Simulation summary

crystal, symmetry, system, functional, remark, result
monoclinic As2GaIn5Sb4, Cm, "point defect Sn_{In} (site 2 of 5), 1 of 15 replaced", HSE06, doubtful, ΔE_sub 0.82 eV
orthorhombic dimagnesium silicate, Cmc21, "point defect Ti_{Si}, 1 of 10 replaced", HSE06, -, ΔE_sub -1.17 eV
H6CdI2C2N2O2, P-1, "P substituting for C, 1 in 4", rev-vdW-DF2, -, net spin magnetisation per cell 1 μB; maximum local spin moment 0.218 μB
Hf2RhNiCu2Al2, P-4m2, "neutral Hf-on-Rh antisite, 32-atom cell, from the pure elements", HSE06, doubtful: it includes the strain energy of another functional's geometry, E_form 4.70 eV
tetragonal CuPt2Ti (110), P4/mmm, t_film = 9.1 Å, optB88-vdW, -, density of states N(E) averaged over approximately EF ± 0.2 eV 0.397 states/eV per atom
tetragonal anhydrous lithium hydroxide, P4/nmm, -, r2SCAN+D4, -, calculated widest DOS gap near the Fermi level EF 5.000 eV; calculated HOMO-LUMO energy gap ΔEHL 5.000 eV
triclinic In2O5Si, P-1, "point defect Ga_{In} (site 4 of 4), 1 of 8 replaced", HSE06, -, calculated widest DOS gap near the Fermi level EF 4.243 eV; calculated HOMO-LUMO energy gap ΔEHL 4.243 eV
triclinic HgS2Sn (100), P-1, t_film = 3.7 Å, HSE06, doubtful: it includes the strain energy of another functional's geometry, surface energy per unit area 0.16 J m⁻²